Simulation summary

wurtzite ZnO (P63mc), Pt on Zn's site, charge +1, spin 1/2, about Cs symmetry, nucleus: Zn with 4 O at 1.96 to 1.97 Å, 3.51 Å from the atom with the most spin, mean of 2 alike by DFT-HSE06 → quadrupole coupling eQVzz/h of ⁶⁷Zn 3.52 MHz, field-gradient asymmetry η 0.89, net spin on the atom (in its Voronoi cell) 0.004 electrons, net d spin on the atom (in its PAW sphere) 0.004 electrons
InGaZnO4 (No. 10), nitrogen at the oxygen position adjacent to zinc on the gallium site, Ga and Zn ordered in rows, charge +1, spin 1/2, on the O site with 2 Ga and 2 Zn at a mean 1.99 Å, about Cs symmetry, nucleus: Zn with 4 O at 1.91 to 2.01 Å, part of the defect, 3.16 Å from the atom with the most spin by DFT-HSE06 (remark: this charge is never the stable one) → quadrupole coupling eQVzz/h of ⁶⁷Zn 10.2 MHz, field-gradient asymmetry η 0.47, net spin on the atom (in its Voronoi cell) 0.000 electrons